Calculated properties

formula & symmetry & method & atomic volume [A^3/atom] \\
\hline
ZnTlAlSe3Te & P1 & r2SCAN+rVV10 & 27 \\